Relaxed structures from a DFT study of Na on Ga's site in GaAs (F-43m)

They can include metastable forms and reference structures, such as a clean host or a free molecule. Learned potentials proposed many of the starting structures, and made any amorphous part.

A periodic cell (As128Ga127Na, charge -1, net moment 1 μB), relaxed in r2SCAN:
256
Lattice="-11.3357 11.3357 11.3357 11.3357 -11.3357 11.3357 11.3357 11.3357 -11.3357" pbc="T T T"
As 12.743 9.898 -9.897
Na 8.686 11.519 -8.688
Ga 11.33 8.481 -8.427
As 7.088 7.106 -7.089
As 9.963 9.879 -7.045
As 7.046 12.797 -7.046
Ga 5.68 5.683 -5.681
Ga 11.34 5.665 -5.658
Ga 8.549 8.505 -5.671
Ga 14.168 8.492 -5.658
Ga 5.671 11.383 -5.672
Ga 5.658 17.002 -5.658
Ga 11.33 11.261 -5.646
Ga 8.427 14.165 -5.647
As 18.418 4.249 -4.25
As 7.086 4.257 -4.253
As 4.256 7.091 -4.257
As 7.088 9.923 -4.272
As 9.913 12.747 -4.269
As 12.755 4.243 -4.245
As 9.919 7.064 -4.23
As 4.23 12.753 -4.23
Ga 8.5 11.334 -2.851
Ga 5.675 2.837 -2.839
Ga 11.338 2.828 -2.827
Ga 17.003 2.826 -2.827
Ga 2.841 5.675 -2.841
Ga 8.509 5.656 -2.822
Ga 14.173 5.661 -2.827
Ga 5.681 8.515 -2.849
Ga 11.34 8.492 -2.831
Ga 2.822 11.344 -2.822
Ga 5.658 14.175 -2.831
Ga 2.827 17.007 -2.827
As 7.085 1.417 -1.417
As 12.755 1.415 -1.413
As 9.92 4.24 -1.406
As 15.587 4.244 -1.41
As 4.257 4.256 -1.422
As 1.422 7.092 -1.422
As 7.086 7.087 -1.423
As 12.755 7.079 -1.409
As 4.253 9.921 -1.423
As 9.917 9.918 -1.423
As 1.405 12.754 -1.406
As 7.083 12.752 -1.423
As 4.244 15.59 -1.409
As 1.41 18.421 -1.41
Ga 5.666 0.001 -0.001
Ga 11.341 -0.004 0.003
Ga 2.844 2.837 -0.002
Ga 8.504 2.827 0.007
Ga 14.182 2.818 0.016
Ga 0.002 5.678 -0.002
Ga 5.675 5.673 -0.003
Ga 11.338 5.661 0.006
Ga 17.003 5.661 0.008
Ga 2.839 8.51 -0.003
Ga 8.504 8.502 -0.005
Ga -0.007 11.338 0.007
Ga 5.667 11.339 -0.005
Ga 11.333 11.331 -0.006
Ga 2.827 14.173 0.006
Ga 8.497 14.167 -0.006
Ga -0.017 17.016 0.016
Ga 2.826 19.838 0.009
As -1.109 1.726 1.11
As 7.081 -1.413 1.422
As 12.758 -1.418 1.418
As 4.25 1.416 1.418
As 9.923 1.413 1.421
As 15.604 1.412 1.423
As 12.755 4.247 1.419
As 18.399 4.243 1.439
As 1.461 4.296 1.413
As 7.085 4.251 1.418
As -1.419 7.085 1.418
As 4.269 7.104 1.412
As 9.917 7.085 1.416
As 15.583 7.084 1.42
As 1.416 9.92 1.417
As 7.089 9.924 1.412
As 9.915 12.749 1.413
As -1.421 12.757 1.421
As 4.25 12.752 1.416
As 1.413 15.589 1.419
As -1.423 18.439 1.423
As 4.249 18.418 1.42
Ga 5.661 -2.833 2.836
Ga 2.823 0.002 2.833
Ga 8.501 0.001 2.833
Ga 14.186 -0.002 2.836
Ga 5.666 2.835 2.833
Ga 11.341 2.832 2.838
Ga -2.833 5.658 2.833
Ga 2.865 5.7 2.841
Ga 8.503 5.668 2.835
Ga 14.148 5.685 2.84
Ga 0.001 8.501 2.833
Ga 5.68 8.514 2.837
Ga 11.326 8.51 2.834
Ga -2.833 11.336 2.833
Ga 2.834 11.337 2.835
Ga 8.502 11.337 2.834
Ga -0.003 14.176 2.838
Ga 5.675 14.16 2.834
Ga -2.836 17.02 2.836
Ga 2.85 16.982 2.84
Ga 16.982 2.829 2.909
Ga 0.061 2.895 2.878
As 12.758 -4.248 4.249
As 9.923 -1.412 4.246
As 15.607 -1.413 4.247
As 7.081 1.412 4.247
As -1.423 9.916 4.247
As -4.246 12.757 4.246
As 7.082 -4.251 4.25
As 4.243 -1.419 4.253
As 1.408 1.395 4.272
As 12.758 1.416 4.252
As -1.439 4.243 4.272
As 4.25 4.249 4.253
As 9.919 4.249 4.251
As 15.549 4.285 4.257
As -4.254 7.077 4.253
As 1.414 7.085 4.253
As 7.085 7.085 4.253
As 12.736 7.099 4.252
As 4.251 9.92 4.253
As 9.913 9.923 4.254
As 7.088 12.747 4.254
As 1.414 12.753 4.251
As -1.418 15.593 4.252
As 4.264 15.57 4.252
As 1.45 18.383 4.257
Ga 8.498 -2.822 5.656
Ga 14.185 -2.821 5.655
Ga 5.661 -0.002 5.667
Ga 11.341 0.003 5.668
Ga 2.827 2.826 5.668
Ga 8.501 2.824 5.66
Ga 14.167 2.839 5.677
Ga -0.009 5.661 5.668
Ga 5.667 5.664 5.667
Ga 11.331 5.67 5.67
Ga -2.837 8.496 5.667
Ga 2.83 8.501 5.667
Ga 8.499 8.503 5.674
Ga 14.165 8.502 5.669
Ga -5.656 11.333 5.656
Ga -0.01 11.336 5.66
Ga 5.668 11.333 5.674
Ga -2.831 14.175 5.668
Ga 2.835 14.166 5.67
Ga 5.668 17 5.669
As 12.757 -7.08 7.078
As 4.256 -4.257 7.091
As 9.923 -4.232 7.066
As 1.45 -1.423 7.122
As 7.082 -1.416 7.085
As 12.758 -1.415 7.082
As 4.249 1.414 7.088
As 9.919 1.416 7.085
As 1.41 4.244 7.084
As 7.083 4.234 7.071
As -4.257 4.285 7.122
As 12.744 4.254 7.091
As -7.091 7.091 7.091
As -1.421 7.084 7.088
As 4.244 7.079 7.079
As 9.915 7.082 7.086
As -4.251 9.917 7.085
As 1.4 9.917 7.071
As 7.082 9.917 7.093
As 12.75 9.917 7.085
As 4.248 12.749 7.086
As -7.067 12.758 7.066
As -1.418 12.754 7.085
As 9.917 12.752 7.085
Ga 8.494 -5.636 8.47
Ga 5.668 -2.835 8.506
Ga 11.338 -2.826 8.496
Ga 2.851 -0.006 8.523
Ga 8.5 0.002 8.501
Ga -0.017 2.818 8.489
Ga 5.665 2.83 8.5
Ga 11.33 2.837 8.509
Ga 8.496 5.647 8.485
Ga -2.84 5.685 8.523
Ga 2.827 5.661 8.498
Ga -5.669 8.502 8.506
Ga -0.005 8.499 8.5
Ga 5.658 8.492 8.503
Ga 11.327 8.502 8.509
Ga -8.471 11.329 8.47
Ga -2.833 11.335 8.501
Ga 2.812 11.33 8.485
Ga 8.503 11.337 8.512
As 9.922 -7.04 9.874
As 7.082 -4.251 9.921
As 4.264 -1.418 9.935
As 9.918 -1.416 9.919
As 1.413 1.415 9.916
As 7.085 1.417 9.921
As -1.42 4.247 9.916
As 4.244 4.243 9.915
As 9.916 4.254 9.922
As 7.078 7.047 9.885
As -4.253 7.099 9.935
As 1.408 7.079 9.915
As -7.086 9.917 9.921
As -1.417 9.919 9.921
As 4.213 9.913 9.885
As 9.896 9.898 9.927
As 7.063 12.731 9.927
As -9.874 12.757 9.874
Ga 8.457 -8.441 11.275
Ga 2.835 -2.836 11.34
Ga 8.502 -2.835 11.334
Ga 5.675 0 11.345
Ga 2.827 2.828 11.333
Ga 8.497 2.84 11.338
Ga -5.671 5.67 11.34
Ga -0.006 5.661 11.333
Ga 5.658 5.665 11.331
Ga -2.835 8.51 11.345
Ga 2.831 8.492 11.331
Ga 8.426 8.48 11.34
Ga -11.276 11.293 11.275
Ga 5.646 11.261 11.34
As 7.044 9.879 12.707
As 1.414 -1.417 12.752
As 7.088 -1.42 12.758
As 4.25 1.418 12.754
As -4.251 4.249 12.752
As 1.405 4.24 12.751
As 7.083 4.257 12.754
As -1.417 7.085 12.753
As 4.229 7.064 12.752
Ga 5.67 8.505 14.123
Ga 5.668 -2.84 14.172
Ga 2.834 -0.001 14.168
Ga -0.007 2.827 14.167
Ga 5.667 2.839 14.167
Ga -2.836 5.668 14.168
Ga 2.822 5.656 14.162
Ga 0.005 8.502 14.167
As 4.251 -1.419 15.586
As 1.416 1.417 15.586
As -1.418 4.251 15.586
As 4.253 4.257 15.585
Ga 0.001 0.001 17.005
Ga -2.834 2.835 17.005
Ga 2.839 2.837 16.996
Ga 0.003 5.673 16.995
Ga 0.002 2.837 19.827

A periodic cell (As128Ga127Na, charge -2), relaxed in r2SCAN:
256
Lattice="-11.3357 11.3357 11.3357 11.3357 -11.3357 11.3357 11.3357 11.3357 -11.3357" pbc="T T T"
Ga 11.394 8.486 -8.486
Ga 8.485 11.395 -8.486
As 7.092 7.092 -7.092
As 9.922 9.923 -7.108
As 12.755 7.045 -7.045
As 7.045 12.756 -7.045
Ga 5.677 5.677 -5.677
Ga 8.517 8.518 -5.686
Ga 11.344 5.645 -5.644
Ga 5.644 11.344 -5.644
As 7.093 4.257 -4.257
As 4.257 7.093 -4.257
As 9.92 7.087 -4.256
As 7.086 9.921 -4.256
As 12.755 4.232 -4.231
As 4.231 12.756 -4.231
Ga 5.668 2.843 -2.843
Ga 11.336 2.822 -2.822
Ga 17.021 2.818 -2.818
Ga 2.842 5.669 -2.843
Ga 8.507 5.675 -2.839
Ga 14.174 5.661 -2.827
Ga 5.674 8.508 -2.839
Ga 11.339 8.503 -2.841
Ga 2.822 11.337 -2.822
Ga 8.502 11.34 -2.841
Ga 5.66 14.175 -2.827
Ga 2.817 17.022 -2.818
As 1.507 1.507 -1.507
As 7.075 1.417 -1.417
As 12.757 1.411 -1.411
As 18.443 1.413 -1.412
As 15.591 4.249 -1.414
As 4.29 4.291 -1.42
As 9.917 4.25 -1.416
As 1.417 7.076 -1.417
As 7.103 7.104 -1.42
As 12.752 7.085 -1.418
As 4.249 9.918 -1.416
As 9.924 9.925 -1.422
As 1.41 12.758 -1.411
As 7.085 12.752 -1.418
As 4.248 15.592 -1.414
As 1.412 18.444 -1.412
Ga 2.849 2.85 -0.059
Na 0 0.001 -0.001
Ga 5.645 0 0
Ga 11.335 0 0
Ga 17.025 0 0
Ga 8.493 2.833 -0.004
Ga 14.177 2.833 0.004
Ga -0.001 5.645 0
Ga 5.691 5.691 -0.009
Ga 11.335 5.668 0
Ga 2.832 8.494 -0.004
Ga 8.513 8.513 -0.001
Ga -0.001 11.336 0
Ga 5.667 11.336 0
Ga 2.832 14.177 0.004
Ga -0.001 17.026 0
As 7.075 -1.417 1.418
As 12.757 -1.411 1.411
As 18.443 -1.413 1.413
As 4.227 1.413 1.413
As 9.913 1.411 1.411
As 15.595 1.417 1.418
As 1.412 4.227 1.413
As 7.079 4.249 1.415
As 12.753 4.25 1.417
As -1.418 7.076 1.418
As 4.248 7.08 1.415
As 9.918 7.085 1.418
As 1.41 9.913 1.411
As 7.085 9.919 1.418
As -1.412 12.758 1.411
As 4.249 12.754 1.417
As 1.417 15.595 1.418
As -1.413 18.444 1.413
As 1.505 -1.506 1.506
As -1.507 1.506 1.506
Ga 5.668 -2.843 2.843
Ga 11.336 -2.822 2.823
Ga 17.021 -2.818 2.818
Ga 2.849 -0.059 2.85
Ga 8.493 -0.004 2.833
Ga 14.177 0.004 2.833
Ga -0.06 2.849 2.85
Ga 5.649 2.818 2.818
Ga 11.334 2.822 2.823
Ga 17.002 2.843 2.843
Ga 2.817 5.65 2.818
Ga -2.844 5.669 2.843
Ga 8.496 5.661 2.828
Ga 14.163 5.675 2.839
Ga -0.005 8.494 2.833
Ga 5.66 8.497 2.828
Ga 11.331 8.503 2.842
Ga -2.823 11.337 2.823
Ga 2.822 11.334 2.823
Ga 8.502 11.332 2.842
Ga 0.003 14.177 2.833
Ga 5.674 14.163 2.839
Ga -2.819 17.022 2.818
Ga 2.842 17.003 2.843
As 12.755 -4.232 4.232
As 15.591 -1.415 4.249
As 1.412 1.413 4.228
As 7.079 1.414 4.249
As 4.243 4.243 4.244
As 9.915 4.232 4.232
As 1.414 7.08 4.249
As 7.078 7.078 4.243
As 4.231 9.916 4.232
As -4.232 12.756 4.232
As -1.415 15.592 4.249
As 7.093 -4.257 4.258
As 4.29 -1.42 4.291
As 9.917 -1.417 4.25
As 12.753 1.417 4.251
As -1.421 4.29 4.291
As 15.577 4.257 4.258
As -4.258 7.093 4.258
As 12.75 7.087 4.256
As -1.417 9.918 4.25
As 9.918 9.918 4.26
As 1.416 12.754 4.25
As 7.086 12.75 4.256
As 4.257 15.578 4.258
Ga 11.344 -5.645 5.645
Ga -0.001 0 5.646
Ga 11.326 5.645 5.645
Ga -5.645 11.344 5.645
Ga 5.644 11.327 5.645
Ga 5.677 -5.677 5.678
Ga 2.842 -2.843 5.669
Ga 8.507 -2.839 5.675
Ga 14.174 -2.828 5.661
Ga 5.69 -0.009 5.691
Ga 11.335 0 5.668
Ga -2.844 2.843 5.669
Ga 2.817 2.818 5.65
Ga 8.496 2.828 5.661
Ga 14.163 2.839 5.675
Ga -5.678 5.677 5.678
Ga -0.01 5.691 5.691
Ga 5.658 5.658 5.659
Ga -2.84 8.508 5.675
Ga 2.827 8.497 5.661
Ga 8.492 8.492 5.667
Ga -0.001 11.336 5.668
Ga -2.828 14.175 5.661
Ga 2.838 14.163 5.675
As 12.755 -7.045 7.045
As 9.915 7.045 7.046
As 7.045 9.916 7.046
As -7.046 12.756 7.045
As 7.092 -7.093 7.093
As 4.257 -4.257 7.094
As 9.92 -4.256 7.087
As 1.417 -1.417 7.076
As 7.103 -1.42 7.104
As 12.752 -1.418 7.086
As -1.418 1.417 7.076
As 4.248 1.414 7.08
As 9.918 1.418 7.086
As 1.414 4.249 7.08
As 7.078 4.242 7.079
As -4.258 4.257 7.094
As 12.75 4.256 7.087
As -7.093 7.092 7.093
As -1.421 7.104 7.104
As 4.242 7.078 7.079
As -4.257 9.921 7.087
As 1.417 9.919 7.086
As -1.419 12.752 7.086
As 4.255 12.75 7.087
Ga 11.394 -8.486 8.486
Ga 8.517 -5.686 8.518
Ga 5.674 -2.839 8.508
Ga 11.339 -2.842 8.503
Ga 2.832 -0.004 8.494
Ga 8.513 -0.001 8.514
Ga -0.005 2.833 8.494
Ga 5.66 2.828 8.497
Ga 11.331 2.842 8.503
Ga -2.84 5.675 8.508
Ga 2.827 5.661 8.497
Ga 8.492 5.667 8.493
Ga -5.687 8.518 8.518
Ga -0.002 8.513 8.514
Ga 5.666 8.493 8.493
Ga 11.276 8.486 8.487
Ga -2.842 11.34 8.503
Ga 2.841 11.332 8.503
Ga 8.485 11.276 8.486
Ga -8.486 11.395 8.486
As 9.829 9.829 9.83
As 9.922 -7.108 9.923
As 7.086 -4.256 9.921
As 4.249 -1.417 9.918
As 9.924 -1.422 9.925
As 1.41 1.411 9.914
As 7.085 1.418 9.919
As 4.231 4.232 9.916
As -1.417 4.25 9.918
As 9.918 4.26 9.919
As 7.045 7.045 9.916
As -4.257 7.087 9.921
As 1.417 7.085 9.919
As -7.109 9.923 9.923
As -1.423 9.925 9.925
As 4.259 9.918 9.919
Ga 5.644 -5.645 11.345
Ga 2.822 -2.822 11.337
Ga 8.502 -2.842 11.34
Ga -0.001 0 11.336
Ga 5.667 0 11.336
Ga -2.823 2.822 11.337
Ga 2.822 2.822 11.335
Ga 8.502 2.842 11.332
Ga -5.645 5.645 11.345
Ga 5.644 5.645 11.327
Ga -0.001 5.668 11.336
Ga -2.842 8.503 11.34
Ga 2.841 8.503 11.332
Ga 8.485 8.486 11.277
Ga 8.486 -8.486 11.395
Ga -8.487 8.486 11.395
As 7.045 -7.045 12.756
As 4.231 -4.232 12.756
As 1.41 -1.411 12.758
As 7.085 -1.418 12.753
As -1.412 1.411 12.758
As 4.25 1.416 12.754
As -4.232 4.232 12.756
As 1.416 4.25 12.754
As 7.086 4.256 12.751
As -7.046 7.045 12.756
As -1.419 7.085 12.753
As 4.255 7.087 12.751
Ga 5.66 -2.828 14.175
Ga 2.832 0.004 14.178
Ga 0.003 2.833 14.178
Ga 5.674 2.839 14.164
Ga -2.828 5.661 14.175
Ga 2.838 5.675 14.164
As 4.248 -1.415 15.592
As 1.417 1.417 15.596
As -1.415 4.249 15.592
As 4.257 4.257 15.578
Ga 2.817 -2.818 17.022
Ga -0.001 0 17.026
Ga -2.819 2.818 17.022
Ga 2.842 2.843 17.003
As 1.412 -1.413 18.444
As -1.413 1.413 18.444
